Al(N(CH3)2)Cl2 adsorbed at the Al/Ru-terminated (110) face of RuAl
functional: rev-vdW-DF2
ΔZPE of adsorption: -0.09 eV
q_Bader(ads): 0.01 e
adsorption-induced work function shift Δφ for a surface area of 1.01 nm² per adsorbate: -0.31 eV
highest unscaled harmonic adsorbate frequency ω_max: 3032 1/cm

cyclo[CH2CH2CH2CH2CH2CH2CH2CH2] adsorbed on Al/Cu-terminated η2-CuAl(001) (axes b < c < a)
functional: rev-vdW-DF2
ΔZPE of adsorption: -0.02 eV
q_Bader(ads): -0.11 e
adsorption-induced work function shift Δφ for a surface area of 1.23 nm² per adsorbate: -0.27 eV
highest unscaled harmonic adsorbate frequency ω_max: 2976 1/cm